First-principles data

r2SCAN+U+rVV10 gives MoAlF6 (P21/c) (remark: without scattering by spins) a BTE-calculated LTC along the a axis at 300 K using r2SCAN+U of 7.74 W/(m K), a b-axis κL at 300 K from the phonon BTE with r2SCAN+U of 7.65 W/(m K), a κL along c at 300 K (r2SCAN+U, phonon BTE) of 8.91 W/(m K), an orientation-averaged κph at 300 K with all elements monoisotopic (Boltzmann transport, r2SCAN with a Hubbard U correction) of 8.14 W/(m K) and a largest eigenvalue of κ_lat (r2SCAN+U, phonon BTE, T = 300 K) of 9.00 W/(m K).
r2SCAN+U predicts that TiRh2MgO6 (R3) has a BTE-calculated LTC along the a axis at 300 K using r2SCAN+U of 16.99 W/(m K), a b-axis κL at 300 K from the phonon BTE with r2SCAN+U of 16.99 W/(m K), a κL along c at 300 K (r2SCAN+U, phonon BTE) of 20.64 W/(m K), a largest eigenvalue of κ_lat (r2SCAN+U, phonon BTE, T = 300 K) of 20.64 W/(m K), a r2SCAN+U BTE phonon MFP at 50% thermal conductivity accumulation at 300 K of 103.4 nm and an orientation-averaged κph at 300 K with all elements monoisotopic (Boltzmann transport, r2SCAN with a Hubbard U correction) of 18.28 W/(m K).
r2SCAN+U gives LiNiCrP2O8 (Pc) (remark: without scattering by spins) a BTE-calculated LTC along the a axis at 300 K using r2SCAN+U of 8.46 W/(m K), a b-axis κL at 300 K from the phonon BTE with r2SCAN+U of 7.59 W/(m K), a κL along c at 300 K (r2SCAN+U, phonon BTE) of 7.18 W/(m K), a largest eigenvalue of κ_lat (r2SCAN+U, phonon BTE, T = 300 K) of 8.72 W/(m K) and an orientation-averaged κph at 300 K with all elements monoisotopic (Boltzmann transport, r2SCAN with a Hubbard U correction) of 7.78 W/(m K).
r2SCAN+U predicts that PtFeNaO4 (P21/c) (remark: without scattering by spins) has a BTE-calculated LTC along the a axis at 300 K using r2SCAN+U of 10.30 W/(m K), a b-axis κL at 300 K from the phonon BTE with r2SCAN+U of 7.82 W/(m K), a κL along c at 300 K (r2SCAN+U, phonon BTE) of 6.94 W/(m K), a largest eigenvalue of κ_lat (r2SCAN+U, phonon BTE, T = 300 K) of 10.34 W/(m K) and an orientation-averaged κph at 300 K with all elements monoisotopic (Boltzmann transport, r2SCAN with a Hubbard U correction) of 8.37 W/(m K).